formula  space group  system  method  remark  result
Ta$_{2}$V$_{3}$  Fmmm, orthorhombic  -  GAM  -  atomic volume 16 Å³/atom
Mn$_{2}$CoSn  F$\bar{4}$3m, cubic  -2.4% axial strain in the [111] direction  DFT (PBEsol)  doubtful; without LO-TO splitting  top zone-centre optical mode 265 1/cm